Calculated properties

Crystal, Case, Method, Remark, net charge of the adsorbed species by Bader partitioning [e], Adsorbate-induced work function change [eV]
SiHCl3 adsorbed on bare RuAl(110), "coverage 1.00 per nm², intact", r²SCAN+rVV10, "at best metastable, as a reacted form is lower in r2SCAN+rVV10", -0.04, -0.60